Computed values

PBE gives U2TaC3 (P-3m1) a heat of formation of -0.4 eV/atom.
r²SCAN gives Li4PbO4 (lithium orthoplumbate) (P-43m) a heat of formation of -1.7 eV/atom.
r²SCAN+U+rVV10 gives ordered W0.5Mo0.5Cl3 (P-31c) a heat of formation of -1.2 eV/atom.
r²SCAN predicts that Ba3HfRe2O9 (P4/mmm) has a heat of formation of -2.8 eV/atom.
r²SCAN gives GeS2 (germanium(IV) sulfide) (I-42d) a heat of formation of -0.4 eV/atom. Experiment gives GeS2 (phase not stated) a formation enthalpy of -125.4 kJ/mol (298 K).
PBE+U predicts that CrVO4 (P-421m) has a heat of formation of -2.3 eV/atom.
r²SCAN predicts that La2CoAgSb4 (P4/nmm) has a heat of formation of -0.8 eV/atom.
r²SCAN predicts that TlAuF2 (I4/mcm) has a heat of formation of -1.3 eV/atom.